Computed values

| Formula | Space group | System | Method | Remark | Result |
|---|---|---|---|---|---|
| ZrHgS2 (100) | C2/c | t_film = 6.2 Å | BLYP | - | electron affinity (EA) 4.06 eV |
| BaIr2BP | I4mm | neutral P vacancy, 25-atom cell | r2SCAN+SOC | - | D(E) averaged from about 0.4 eV below to about 0.4 eV above E_F 0.376 states/eV per atom |
| MgCd5S2Se4 | R3 | P atom occupying a Se lattice site (next to 3 Cd and 1 Mg), substitution level 1/8 | DFT-PBEsol | - | calculated maximum gap around the Fermi energy 0.724 eV; calculated HOMO-LUMO energy gap ΔE_HL 0.000 eV |
| Sc2Pd5Al | Pbam | neutral Pd monovacancy (next to 2 Al, 6 Pd and 4 Sc), calculated in a cell of 32 atoms | DFT-HSE06 | - | D(E) averaged from about 0.4 eV below to about 0.4 eV above E_F 0.377 states/eV per atom |
| CaNiGa2 (110) | Cmcm | t_film = 11.2 Å | SG4 | doubtful: it includes the strain energy of another functional's geometry | specific surface energy 1.35 J/m² |
| ZnAl2Se3Te | P1 | Ag atom occupying a Zn lattice site, substitution level 1/5 | r2SCAN+D3(BJ) | doubtful: it includes the strain energy of another functional's geometry | energy of substitution 1.92 eV |
| Ti4BiN2S | P-6m2 | neutral Ti on the Bi site, calculated in a cell of 32 atoms | MS0 | - | D(E) averaged from about 0.4 eV below to about 0.4 eV above E_F 0.517 states/eV per atom |
| LaSc3Al8 | P3m1 | neutral La-on-Sc antisite (next to 12 Al, 3 La and 1 Sc), 36-atom cell, from the pure elements | DFT-r2SCAN | - | E_form 0.01 eV |
| Cs3H2F | I4/mmm | - | PET-MAD-S 1.6 (machine-learned potential) | - | V/N 30.0 Å3/atom |
| CsCdCl2Br | P4/mmm | neutral Cs vacancy, 40-atom cell | HLE17 | - | largest atomic spin magnetic moment 0.061 μ_B |
| Co2AgNi6Cu6 | Fmm2 | - | DFT-PBEsol | - | E_form 0.09 eV atom⁻¹ |
| NbFeNi2 | I4/mmm | (100) surface, 9.0 Å film | DFT-PBEsol | - | average nearest-neighbor distance ⟨d_NN⟩ 2.468 Å; distance between the top and bottom atomic planes of the slab 7.286 Å; separation of the closest pair of atoms 2.383 Å |